First-principles data

## amorphous InGaZnO4, O atom (bonded to 2 In, 1 Ga and 1 Zn; 3.87 Å from the defect) at an O vacancy holding one H (charge +1; as H on metal; the missing O was bonded to 1 In, 1 Ga and 1 Zn; nearest metals Ga at 1.8 Å, Zn at 2.1 Å, In at 2.4 Å, Zn at 3.0 Å and Ga at 3.5 Å)
r²SCAN results
remark: not checked against measurements; a learned potential made the glass; includes a lasting rearrangement of the glass; without the cell's charged background, about 0.2 eV higher per unit of positive charge; with the core hole its sign may differ
initial-state O 1s core-level binding energy shift relative to the O average in the defect-free film: 0.74 eV
initial-state ΔBE(O 1s) vs. the same atom without the defect: -0.07 eV